Calculated properties

At the HSE06 level, Ga on In's site next to interstitial O in bixbyite In2O3 (Ia-3) (charge +1, spin 1/2, on the In site with 6 O at a mean 2.19 Å, about C1 symmetry, nucleus: In with 6 O at 2.09 to 2.23 Å, 3.17 Å from the atom with the most spin) (remark: the isotropic part lacks core polarization) shows a principal ¹¹⁵In hyperfine value (smallest in size) of -19.3 MHz, a principal ¹¹⁵In hyperfine value (middle in size) of -21.4 MHz and a principal ¹¹⁵In hyperfine value (largest in size) of -22.2 MHz.
At the HSE06 level, a vacancy–oxygen defect pair (V_{In}–O_{P}) in zincblende InP (charge -1, spin 1/2, about Cs symmetry, nucleus: In with 4 P at 2.53 to 2.60 Å, 6.36 Å from the atom with the most spin, mean of 2 alike) (remark: the isotropic part lacks core polarization) shows a principal ¹¹⁵In hyperfine value (smallest in size) of 30.1 MHz, a principal ¹¹⁵In hyperfine value (middle in size) of 30.6 MHz and a principal ¹¹⁵In hyperfine value (largest in size) of 41.9 MHz.
According to HSE06, tungsten on the gallium site in monoclinic InGaZnO4 (indium gallium zinc oxide) (P2/m) (Ga and Zn ordered in rows, charge +1, spin 1, about Cs symmetry, nucleus: In with 6 O at 2.14 to 2.23 Å, 3.69 Å from the atom with the most spin, mean of 2 alike) (remark: the isotropic part lacks core polarization) has a principal ¹¹⁵In hyperfine value (smallest in size) of 73.9 MHz, a principal ¹¹⁵In hyperfine value (middle in size) of 74.2 MHz and a principal ¹¹⁵In hyperfine value (largest in size) of 80.0 MHz.